Computed values

compound & space group & system & theory & result & lab value \\
\hline
trigonal Zr$_{2}$VCN$_{2}$ & P3m1, #156 & lattice parameters set to Ti$_{2}$VCN$_{2}$ values & r2SCAN & ρλ product along [001] 10.51 10⁻¹⁶ Ω m² & - \\
diamond (carbon) & - & -0.8% uniaxial strain parallel to [001] & PBE0@PBE & calculated E$_{g}$ 5.69 eV & unstrained C (diamond, Fd-3m): band gap = 5.45 eV \\